Simulation summary

Task: estimate the PET-OMat-S (machine-learned potential) result for the tetragonal Rh4MnTi5(110) surface (space group P4/mmm, No. 123) (t_film = 4.2 Å).
Answer: surface energy 1.9 J/m²

Q: What does r²SCAN give for the tetragonal double perovskite TaYBa2O6(100) surface (t_film = 11.8 Å)?
A: The surface energy is 1.2 J/m².

Task: estimate the MACE-MPA-0 (machine-learned potential) result for the hexagonal In3RhCa3Ge2(10-10) surface (space group P-62m, No. 189) (t_film = 19.0 Å).
Answer: surface energy 0.8 J/m²

Q: What does PET-OMat-S (machine-learned potential) give for the orthorhombic PtRhW(100) surface (space group Imm2, No. 44) (t_film = 4.1 Å)?
A: The surface energy is 2.5 J/m².